{"compound": "amorphous HfO2 with 2 Br substituted for each O at 2.5 per nm², from the bare surface", "system": "recoil ejection of HfBr from the surface, Hf at z_top − 1.62 Å (z_top = highest atom), HfBr kicked as one unit along the outward normal with its shared ligands, bonded to the surface via 3 Hf-O, 3 Hf-Br and 1 Br-Hf, A = 1.19 nm², T = 0 K", "method": "DFT-r2SCAN", "remark": "a learned potential made the glass", "pre-kick mean Hf-O bond length to the surface [Å]": 1.99, "pre-kick mean Hf-Br bond length to the surface [Å]": 2.94, "Br–Hf bond length to the surface before the recoil [Å]": 2.79, "Hf–Br distance inside the group before the recoil kick [Å]": 2.72, "total QTAIM charge of the group prior to recoil [e]": 1.83, "QTAIM charge of the kicked Hf atom prior to the kick [e]": 2.45}
{"compound": "the gas-phase oxidative addition CoH(PF3)3 + CH4 → CoH2(CH3)(PF3)3", "method": "transition-state theory with Eckart tunneling on ωB97M-V//ωB97X-D3(BJ)", "remark": "this method missed its lab check on rates; may be far slower at low pressure", "high-pressure-limit log₁₀(reaction efficiency per collision) at 100 °C": -9.8, "high-pressure-limit log₁₀(reaction efficiency per collision) at 200 °C": -8.7, "high-pressure-limit log₁₀(reaction efficiency per collision) at 300 °C": -7.9, "high-pressure-limit log₁₀(reaction efficiency per collision) at 400 °C": -7.3}
{"compound": "La2Si2O7 glass", "system": "reaction La-O + HBr → La-Br + H-O of one molecule with one La-O bond, typical-bond average, N = 3", "method": "rev-vdW-DF2 on r²SCAN+rVV10 geometries", "remark": "the same calculation in r2SCAN+rVV10 missed its lab check on reaction energies; a learned potential made the glass; the search is unsure in glasses with a metal; at some sites the attacked bond doesn't fully break; at some sites it includes a lasting rearrangement of the glass", "overall reaction energy from the free gas molecule and guest-free glass to the product (negative if downhill) [eV]": 0.43}
{"compound": "cleavage of the germanium–hydrogen bond by aqueous F⁻ in germanium modeled as a GeH(GeH3)F–H cluster", "system": "explicit solvation by 3 further H2O, 1 mol dm⁻³ etchant, direct mechanism involving no adduct, as an alternative to the lowest route found", "method": "ωB97M-V/C-PCM//B3LYP-D4", "remark": "this method missed its lab check; ωB97M-V's barriers for Ge and SiGe are far above those from measured etch rates", "Gibbs free energy barrier at 25 °C (largest rise from the reactants or any preceding minimum) [kJ/mol]": 176.0}
{"compound": "amorphous Al2O3 surface at a coverage of 7.2 OH per nm²", "system": "N atom (bonded to 2 C and Si) of intact adsorbed SiH2(NEt2)2, surface coverage 0.45 nm⁻²", "method": "r²SCAN+rVV10", "remark": "one small patch, and a learned potential made the glass; the surface is metastable, as it has a lower form", "d_N-C [Å]": 1.46, "d_N-Si [Å]": 1.71, "z − z(top heavy atom of the adsorbate-free surface) [Å]": 1.7}
{"compound": "cubic Y2O3", "system": "Si_Y–Vac_O center, q = +2, point group C1", "method": "DFT-r2SCAN", "mean Si–O distance (defect Si to 4 O neighbours) [Å]": 1.685, "total magnetic moment (spin contribution) [Bohr magnetons]": 1}
{"compound": "amorphous In-Zn oxide (In:Zn = 1:1)", "system": "In atom (bonded to 6 O; 3.25 Å from the defect) at an O vacancy holding two H (charge 0; as two H on metals; the missing O was bonded to 3 In; nearest metals In at 1.9 Å, In at 2.3 Å, In at 2.4 Å, Zn at 3.2 Å and Zn at 3.3 Å)", "method": "HSE06 on r²SCAN geometries", "remark": "such values missed their lab check, which had only other elements; a learned potential made the glass; includes a lasting rearrangement of the glass", "¹¹⁵In nuclear quadrupole coupling constant (C_Q) [MHz]": 179}
{"compound": "cubic cadmium telluride CdTe", "space_group": "F-43m", "system": "under (110)[001] shear, all other stress components relaxed", "method": "DFT-r2SCAN", "Cd-Te bond length (most elongated bond of this type) under a shear strain of 17.5% [Å]": 2.898, "Cd-Te bond length (most elongated bond of this type) under a shear strain of 21% [Å]": 2.911, "Cd-Te bond length (most elongated bond of this type) under a shear strain of 24.5% [Å]": 2.921, "Cd-Te bond length (most elongated bond of this type) under a shear strain of 25.4% [Å]": 2.917}
{"compound": "amorphous In-Ga-Zn-O (In:Ga:Zn = 1:3:6)", "system": "Zn atom (with a share of the trapped electrons; neighbours O at 2.01, 2.04 and 2.08 Å; nearest metal Zn at 2.66 Å; 1.73 Å from the defect) at an O vacancy (charge 0; the missing O was bonded to 1 Ga and 3 Zn; nearest metals Zn at 1.7 Å, Zn at 1.7 Å, Zn at 1.9 Å, Ga at 2.1 Å and Ga at 3.3 Å)", "method": "DFT-r2SCAN", "remark": "not checked against measurements; a learned potential made the glass; with the core hole its sign may differ", "initial-state Zn 1s binding energy relative to the average for zinc in the defect-free film [eV]": 0.70, "Zn 1s BE shift (initial state only, same atom, defective minus pristine) [eV]": 0.82}
{"compound": "amorphous gallium-zinc oxide (1:1 Ga:Zn)", "system": "O atom (bonded to 2 Ga and 1 Zn; 2.73 Å from the defect) at an O vacancy holding one H (charge -1; as H on metal; the missing O was bonded to 2 Ga and 1 Zn; nearest metals Ga at 1.2 Å, Ga at 1.8 Å, Zn at 2.1 Å, Ga at 3.4 Å and Ga at 3.7 Å)", "method": "LAK on r²SCAN geometries", "remark": "such values missed their lab check; a learned potential made the glass; metals trap two of the electrons", "electric quadrupole coupling constant C_Q of the O-17 nucleus [MHz]": 4.88}
{"compound": "tetragonal tin oxide SnO2", "space_group": "P4_2/mnm", "system": "rutile-type, tension parallel to [100] (other stress components fully relaxed)", "method": "DFT-r2SCAN", "true tensile stress at 1% strain [GPa]": 1.27, "true tensile stress at 2.5% strain [GPa]": 3.24, "true tensile stress at 5% strain [GPa]": 6.58, "true tensile stress at 7.5% strain [GPa]": 10.0, "true tensile stress at 10% strain [GPa]": 13.3, "true tensile stress at 12.5% strain [GPa]": 16.5}
{"compound": "Ga2O3 in the amorphous phase", "system": "Ga atom (neighbours O at 1.86, 1.88, 1.91, 2.02 and 2.06 Å; nearest metal Ga at 2.90 Å; 4.49 Å from the defect) at an O vacancy with one H 2.9 Å away (charge 0; as H on metal; the missing O was bonded to 3 Ga; the metals nearest to the vacant site are Ga at 1.4 Å, Ga at 1.8 Å, Ga at 2.6 Å, Ga at 3.4 Å and Ga at 3.5 Å)", "method": "DFT-r2SCAN", "remark": "a learned potential made the glass; this form is never the stable one in HSE06", "s-like net spin within the atom's PAW radius [electrons]": 0.002, "on-site p spin magnetisation within the PAW radius [electrons]": 0.003, "d-projected spin population within the atomic PAW sphere [electrons]": 0.002}